DFT-r2SCAN run on Mg3RhZn (Pmmn, No. 59) finished: states at the Fermi level per eV per atom of its element (Rh 4d) = 0.38, states at the Fermi level per eV per atom of its element (Zn 3d) = 0.008